compound	symmetry	theory	remark	direction-averaged hole mass mh (harmonic mean) [m_0]
ZrWO5	Pm	GGA-PBEsol	-	1.970
SnPb₄SeTe₄	R3m	revTPSS	doubtful	0.124